DFT results

clean Cu(111) surface, inhibitor layer of acetone (bound by acetone → C3H5O* + ½ H2), surface cell area 1.48 nm²
functional: optB88-vdW//r²SCAN+rVV10
remark: r2SCAN+rVV10 missed its lab check on layers' densities and losses
reaction energy per added molecule from 0 to 0.7 per nm²: 0.10 eV
reaction energy per added molecule from 0.7 to 1.3 per nm²: 0.05 eV
reaction energy per added molecule from 1.3 to 2 per nm²: 0.09 eV
reaction energy per added molecule from 2 to 2.7 per nm²: -0.04 eV
reaction energy per added molecule from 2.7 to 3.4 per nm²: -0.15 eV
reaction energy per added molecule from 3.4 to 4 per nm²: 0.08 eV

bare W(110) surface, ordered monolayer of the amine C10H6F17N (R-NH2 → RNH2*, R = 1H,1H,2H,2H-perfluorodecyl)
functional: optB88-vdW on rev-vdW-DF2 geometries
remark: not checked against measurements; a small difference, which magnifies errors
reaction energy per additional molecule as coverage goes from 2.36 to 2.83 nm⁻² (negative if favourable): -3.0 eV
reaction energy per additional molecule as coverage goes from 2.83 to 3.54 nm⁻² (negative if favourable): -1.8 eV